Calculated properties

HSE06 gives the (001) surface of Pd3AgZn (C2/m) (7.0 Å film) a workfunction of 4.38 eV.